| Formula | Space group | Case | Functional | Theoretical direct gap Eg,dir [eV] |
|---|---|---|---|---|
| Ba6GeN2Te | P-6m2 | +1% biaxial strain in the (0001) plane, other dimensions held | HSE06@PBE | 0.762 |